DFT results

compound  symmetry  case  functional  remark  energy of substitution [eV]
WMo3S3Se5  Pm  Cl substituting for S (site 1 of 3), 1 in 6  r2SCAN+D3(BJ)  -  1.13
ordered Sn0.5GeSi1.5N4  R-3m  As substituting for N (next to 1 Ge and 3 Si), site fraction 1/16  HSE06  -  4.38
Ta3RhCo8 intermetallic  P2/m  Ti substituting for Ta (next to 10 Co and 2 Rh), site fraction 1/6  PET-OMAD-S (machine-learned potential)  -  -0.17
ZnLi2GeSe4  Pc  Cd substituting for Li (site 1 of 2), site fraction 1/8  HSE06  doubtful: it includes the strain energy of another functional's geometry  2.34
MoO2 (molybdenum oxide)  R3m  Se substituting for O (site 1 of 2), site fraction 1/24  rev-vdW-DF2  -  2.68
Sc4O (scandium oxide)  Pm-3m  W substituting for Sc (12-fold site), site fraction 1/32  PET-MAD-S 1.6 (machine-learned potential)  -  0.52
In3S4  I41/amd  Cd substituting for In (6-fold site), 1 in 12  HSE06  -  -0.96
CaZrMn4Si4 (calcium zirconium manganese silicide)  P4/mmm  Sc substituting for Zr, site fraction 1/4  PBEsol  -  0.30